{"formula": "Pb2ZnF6", "sg": "I4/mmm", "xc": "DFT (PBEsol)", "50th-percentile optical transition energy [eV]": 7.726, "reciprocal of the direction-averaged inverse hole effective mass [m_e]": 1.132}